Calculations on PbCu2F6 [C2] with r2SCAN meta-GGA yield an E_form of -2.03 eV/atom. With DFT (PBE), we obtain for Cd2MnTiO6 [R3] an E_form of -1.84 eV/atom. Calculations on Ti4VSi3 [I4/mcm] with r2SCAN meta-GGA yield an E_form of -0.78 eV/atom. Calculations on Ca2Pd3Be [R-3m] with r2SCAN meta-GGA yield a computed band gap of 0.00 eV. With r2SCAN+U, we obtain for Ca2MnMoO6 [P-1] an E_form of -2.63 eV/atom. With DFT (PBE), we obtain for EuAg5 [P6/mmm] a crystallographic density D_x of 8.75 g/cm^3, a formation energy ΔE_cp relative to the most competing phases of -6 meV per atom, a cohesive energy E_c of 2.61 eV/atom and a N(E_F) of 0.55 per eV per atom. With HSE06 hybrid DFT, we obtain for TlNO3 [Pnma] a computed E_g (direct) of 4.36 eV. With r2SCAN meta-GGA, we obtain for Pt2MnSi [I4/mmm] a maximum local magnetic moment of 3.89 μ_B, a saturation magnetic polarisation J_s of 0.00 T, a magnitude of the spin polarisation of the Fermi-level density of states of 0.0 % and an energetic preference for ferromagnetism over the lowest-lying alternative ordering of -29 meV per magnetic atom. With r2SCAN meta-GGA, we obtain for NaGeH3 [Pnma] a net spin moment of 0.00 μ_B/atom. With r2SCAN meta-GGA, we obtain for OsSbTe [P21/c] an E_form of -0.14 eV/atom. With r2SCAN+rVV10, we obtain for V(OH)Cl·2H2O [Cm] an E_form of -1.26 eV/atom. Calculations on Zr3Sb [Pm-3n] with DFT (PBE) yield a cell volume per atom of 22.2 Å3/atom. With r2SCAN meta-GGA, we obtain for Ag2FeO3 [Cmc21] a net spin moment of 0.00 μ_B/atom. Calculations on Fe3NiBeSi3 [R3] (NM calculation) with r2SCAN meta-GGA yield a crystallographic density D_x of 6.39 g/cm^3, a cohesive energy E_c of 4.78 eV/atom and a N(E_F) of 0.304 per eV per atom. With r2SCAN+rVV10, we obtain for antiperovskite Ca3GeN a crystallographic density D_x of 3.15 g/cm^3, a cohesive energy E_c of 4.00 eV/atom and a N(E_F) of 0.59 per eV per atom. With r2SCAN meta-GGA, we obtain for LuNiP [P63/mmc] a crystallographic density D_x of 9.23 g/cm^3, a formation energy ΔE_cp relative to the most competing phases of -71 meV per atom, a cohesive energy E_c of 5.41 eV/atom and a N(E_F) of 0.38 per eV per atom. Calculations on Ni2Al2Si [P-3m1] with DFT-LDA yield an E_form of -0.64 eV/atom. With DFT (PBE), we obtain for Ba2MnCl6 [Fm-3m] a cell volume per atom of 26.4 Å3/atom. Calculations on BiCu2O4 [I41/a] with r2SCAN+rVV10 yield a bulk modulus K of 162 GPa. Calculations on NiRhZnGa [F-43m] with r2SCAN meta-GGA yield a cell volume per atom of 12.6 Å3/atom. With DFT (PBE), we obtain for LiSnS2 [R-3m] a crystallographic density D_x of 3.98 g/cm^3, a formation energy ΔE_cp relative to the most competing phases of 81 meV per atom, a cohesive energy E_c of 3.45 eV/atom and a N(E_F) of 0.37 per eV per atom. Calculations on ScNb3O6 [P63/mcm] with r2SCAN meta-GGA yield an E_form of -2.95 eV/atom. Calculations on VMo9 [P4/m] with r2SCAN meta-GGA yield a bulk modulus K of 266 GPa. Calculations on Cr3F8 [P2] with r2SCAN meta-GGA yield a crystallographic density D_x of 3.48 g/cm^3, a formation energy ΔE_cp relative to the most competing phases of 43 meV per atom and a cohesive energy E_c of 4.56 eV/atom.